First-principles data

* a-In-Zn-O (cation ratio In:Zn = 2:1), In atom (bonded to 6 O; 3.74 Å from the defect) at an O vacancy (charge +2; the missing O was bonded to 3 In and 1 Zn; nearest metals Zn at 2.0 Å, In at 2.4 Å, In at 2.5 Å, In at 2.6 Å and In at 3.3 Å): r2SCAN meta-GGA (remark: such values missed their lab check, which had only other elements; a learned potential made the glass) quadrupole coupling constant C_Q of ¹¹⁵In -109 MHz, quadrupolar asymmetry 0.72
* a-In-Zn-O (cation ratio In:Zn = 5:1), In atom (bonded to 6 O; 3.53 Å from the defect) at interstitial H (charge -1; as a hydroxyl; nearest metals In at 2.6 Å, In at 3.0 Å, In at 3.0 Å, In at 3.3 Å and In at 3.3 Å): LAK on r2SCAN geometries (remark: such values missed their lab check, which had only other elements; a learned potential made the glass; the structure isn't a minimum in HSE06; it may ionize in a larger cell; metals trap two of the electrons, and in HSE06 such forms are almost never as stable as charge +1; includes a lasting rearrangement of the glass) quadrupole coupling constant C_Q of ¹¹⁵In -174 MHz